Calculated properties

crystal; space group; method; remark; average altermagnetic splitting ⟨ΔE⟩ from HSE06 [eV]
rock-salt nickelous oxide; -; a test of r2SCAN+U's magnetic order (no splitting calculated); not an altermagnet; 0.000
iron titanium trioxide; P-1; a test of r2SCAN+U's magnetic order (no splitting calculated); not an altermagnet; 0.000
NiGeO2; P21; a test of r2SCAN+U's magnetic order (no splitting calculated); not an altermagnet; 0.000
Mn2FeSbO6; Pc; a test of r2SCAN's magnetic order (no splitting calculated); not an altermagnet; 0.000
V9O17; P-1; a test of r2SCAN+U's magnetic order (no splitting calculated); not an altermagnet; 0.000